Computed values

oxygen vacancy (V_O) close to the interface of arsenic-terminated In$_{0.5}$Ga$_{0.5}$As(001) with Al$_{2}$O$_{3}$, 5.2 Å into the amorphous Al2O3 from interface 2, the lower As-terminated (001) face of In0.5Ga0.5As against Al2O3, at a site bonded to 3 Al
functional: HSE06
remark: one site in one model; shallow levels aren't counted
stable charge across the gap of In0.5Ga0.5As: 0.00 e

ordered In$_{0.25}$Al$_{0.75}$P (P$\bar{4}$3m, cubic), Ir-on-Al substitution, alloy with ordered site occupancies
functional: HSE06
remark: spin-orbit coupling matters here, and is left out; less sure for a partly filled d or f shell; a charge may not be stable; the host's gap may be too narrow
transition level above valence band (+2/+1): 0.25 eV
transition level below conduction band (+2/+1): 2.16 eV
transition level above valence band (-1/-2): 2.20 eV
transition level below conduction band (-1/-2): 0.20 eV